With r2SCAN with HSE06 band edges, we obtain for aluminum-site silicon in AlN [P4$_2$/mnm] (in the growth limit that most favours this defect) a formation energy with Fermi level at valence band top (charge +1) of -2.94 eV, a formation energy with Fermi level at valence band top (charge 0) of 2.18 eV and a formation energy with Fermi level at valence band top (charge -1) of 7.42 eV. Calculations on the (010) Ba$_2$YGaTe$_5$ surface [Cmc2$_1$] (half a plane of Te termination above Te) with r2SCAN+rVV10 yield an outer atoms move out from slab middle (Te) of 0.00 Å. With r2SCAN, we obtain for the (101) surface of V7Ga [I4/mmm] (ending in Ga over V) a work function of 4.6 eV. Calculations on the (0001) Mg$_2$Pd$_3$Cu surface [P$\bar{3}$m1] (half a plane of Pd termination above Mg) with r2SCAN yield a surface energy of 1.4 J/m2.